Computed values

1. AlN (aluminum nitride), $\mathrm{Fe_{Al}}$ defect, charge -1, spin 2, about Cs symmetry, nucleus: Al with 4 N at 1.84 to 1.91 Å, 3.13 Å from the atom with the most spin, mean of 2 alike: r2SCAN on HSE06 geometries ²⁷Al quadrupolar coupling constant -4.49 MHz, local spin population from Voronoi analysis 0.008 electrons
2. theta-aluminum oxide, nearest-neighbor $\mathrm{N_{O}}$–$\mathrm{V_{Al}}$ pair, charge +3, spin 1/2, on the Al site with 4 O at a mean 1.77 Å and the O site with 3 Al at a mean 1.83 Å, about Cs symmetry, nucleus: Al with 4 O at 1.74 to 1.89 Å, 2.86 Å from the atom with the most spin, mean of 2 alike: hybrid DFT (HSE06) ²⁷Al quadrupolar coupling constant 16.3 MHz, EFG asymmetry parameter η 0.77, local spin population from Voronoi analysis 0.001 electrons, atomic d spin population ρ$_{d}$ (PAW sphere) 0.001 electrons